Calculated properties

## monoclinic Na2GeSe3 (P21/c), Br substituting for Se (site 2 of 3), substituted fraction x = 1/24
DFT (PBEsol) results
calculated energy separation between the highest filled and lowest empty states: 0.188 eV

## triclinic Si8Ge3Sn5 (P1), neutral vacancy on the Si sublattice (site 1 of 8), calculated in a cell of 32 atoms
WC results
calculated energy separation between the highest filled and lowest empty states: 0.000 eV

## orthorhombic SrO2 (strontium dioxide) (Cmcm), Ce substituting for Sr, substituted fraction x = 1/12
hybrid DFT (HSE06) results
calculated energy separation between the highest filled and lowest empty states: 2.608 eV
total magnetization of the cell: 2 μ_B
max. atomic spin moment ms: 0.608 μ_B

## Sn4Ge5Si7 (P3m1), Pb substituting for Si (site 5 of 7), 1 in 21
LDA (VWN) results
calculated energy separation between the highest filled and lowest empty states: 0.000 eV

## Y4ZnSe3 (Pm-3m), neutral Zn vacancy, 32-atom cell
DFT (PBEsol) results
calculated energy separation between the highest filled and lowest empty states: 0.000 eV

## Pb6CdSnS8 (P2/m), neutral S vacancy (next to 2 Cd and 4 Pb), 32-atom cell
DFT-LDA results
calculated energy separation between the highest filled and lowest empty states: 0.025 eV

## rhombohedral AlBiO3 (R3c), Cd substituting for Bi, substituted fraction x = 1/8
TASK results
remark: doubtful: a missing or small moment may come from starting with too little spin, or none
calculated energy separation between the highest filled and lowest empty states: 0.000 eV

## trigonal FeIn15Se16 (P3m1)
DFT-LDA results
remark: doubtful: the moment doesn't fit the electron count, so bands are partly filled on this k-mesh
calculated energy separation between the highest filled and lowest empty states: 0.000 eV

## Cu2HgSnTe4 (I-42m), Se substituting for Te, 1 in 16
DFT (PBEsol) results
calculated energy separation between the highest filled and lowest empty states: 0.000 eV

## orthorhombic GaInSc2N4 (Pmmm), As substituting for N (next to 2 Ga and 4 Sc), substituted fraction x = 1/16
DFT (r2SCAN) results
calculated energy separation between the highest filled and lowest empty states: 0.000 eV

## PbSnSSe (P2/m)
hybrid DFT (HSE06) results
calculated energy separation between the highest filled and lowest empty states: 0.089 eV

## inverse spinel nickel manganite (Imma), neutral vacancy on the O sublattice (next to 2 Mn and 2 Ni), calculated in a cell of 28 atoms
BLYP results
calculated energy separation between the highest filled and lowest empty states: 0.167 eV